| Crystal | Symmetry | Method | Elastic tensor component C13 [GPa] | Elastic tensor component C33 [GPa] | Elastic tensor component C44 [GPa] | ν_VRH |
|---|---|---|---|---|---|---|
| Ga2RaBr6 | R3, No. 146 | rVV10 | 7.06 | 20.89 | 5.17 | 0.368 |